Calculated properties

* NiCu in P63/mmc, (10-10) surface, 8.6 Å film: DFT-PBEsol surface formation energy 2.09 J/m^2
* LaGaSe2 in Cmcm, (110) surface, thickness t = 8.2 Å: DFT-HSE06 (remark: doubtful: it includes the strain energy of another functional's geometry) surface formation energy 0.49 J/m^2
* TiPd2In in P63/mmc, (10-10) surface, thickness t = 7.6 Å: DFT (LDA) (remark: doubtful: it includes the strain energy of another functional's geometry) surface formation energy 2.05 J/m^2
* Ag2CuSnSe4 in I-4, (100) surface, thickness t = 11.7 Å: r²SCAN+D3(BJ) (remark: doubtful: it includes the strain energy of another functional's geometry) surface formation energy 0.65 J/m^2
* Au5Cu2 in C2/c, (001) surface, 7.3 Å film: PET-OMAD-S (machine-learned potential) (remark: doubtful: the cells may differ in a second way, such as a distortion that only some of them made, so their differences needn't come from the stated change) surface formation energy 1.19 J/m^2
* RbNaZnS2 in C2/c, (001) surface, thickness t = 10.6 Å: DFT (LDA) (remark: doubtful: it includes the strain energy of another functional's geometry) surface formation energy 0.42 J/m^2
* Cs2PbF6 in P-3m1, (10-10) surface, thickness t = 11.1 Å: PET-MAD-S 1.6 (machine-learned potential) surface formation energy 0.22 J/m^2
* ordered MoSi0.5Ge1.5 in Cm, (010) surface, thickness t = 8.2 Å: DFT-r2SCAN surface formation energy 2.23 J/m^2
* FeRh4Si2 in R-3m, (10-11) surface, 10.4 Å film: rMS-RPBEl (remark: doubtful: it includes the strain energy of another functional's geometry) surface formation energy 2.19 J/m^2
* Y2Pt3Cu in P63/mmc, (10-10) surface, thickness t = 14.1 Å: DFT-PBEsol surface formation energy 1.80 J/m^2
* Ni7Al in I4/mmm, (100) surface, thickness t = 5.2 Å: PET-OMat-S (machine-learned potential) surface formation energy 2.37 J/m^2
* Zn4STe3 in I-42m, (100) surface, 8.8 Å film: DFT-r2SCAN surface formation energy 0.74 J/m^2
* Mg2Rh in I4/mmm, (110) surface, thickness t = 4.5 Å: r²SCAN+rVV10 (remark: doubtful: it includes the strain energy of another functional's geometry) surface formation energy 1.56 J/m^2
* YRh2Zn2 in P4/mbm, (100) surface, thickness t = 10.8 Å: rev-vdW-DF2 (remark: doubtful: it includes the strain energy of another functional's geometry) surface formation energy 1.97 J/m^2
* LaTa2Fe3 in P4/mmm, (110) surface, thickness t = 8.6 Å: DFT-r2SCAN (remark: doubtful: the reference from which the result counts may be unsound) surface formation energy 1.37 J/m^2
* RuIrPd in P3m1, (11-20) surface, 8.1 Å film: r²SCAN+SOC (remark: doubtful: it includes the strain energy of another functional's geometry) surface formation energy 2.68 J/m^2
* YTaN2O in Pmc21, (110) surface, thickness t = 6.3 Å: optB86b-vdW (remark: doubtful: it includes the strain energy of another functional's geometry) surface formation energy 1.58 J/m^2
* ordered LaGa0.5Al2.5 in Amm2, (010) surface, thickness t = 16.5 Å: DFT-HSE06 (remark: doubtful: it includes the strain energy of another functional's geometry) surface formation energy 1.22 J/m^2
* Au4Si in I-42m, (110) surface, 15.9 Å film: DFT-PBEsol surface formation energy 1.05 J/m^2
* LaY5As6 in C2/m, (010) surface, thickness t = 6.2 Å: DFT-r2SCAN surface formation energy 1.56 J/m^2
* AuAg in P-3m1, (10-11) surface, thickness t = 9.6 Å: PBEsol+D3(BJ) (remark: doubtful: it includes the strain energy of another functional's geometry) surface formation energy 1.81 J/m^2
* RbLiZnO2 in C2/m, (100) surface, thickness t = 14.3 Å: DFT-PBEsol surface formation energy 0.58 J/m^2
* Ge2Te3 in R-3m, (11-20) surface, 6.1 Å film: SevenNet-l3i5 (machine-learned potential) surface formation energy 0.25 J/m^2
* NbVMo3 in Cmcm, (001) surface, thickness t = 8.8 Å: PET-OMAD-S (machine-learned potential) surface formation energy 2.76 J/m^2